First-principles data

Y₂MnIr₄Ga₃ (space group No. 115) / r2SCAN meta-GGA / average Bader charge of Y 1.86 e / average Bader charge of Mn 0.71 e / average Bader charge of Ir -1.41 e / average Bader charge of Ga 0.40 e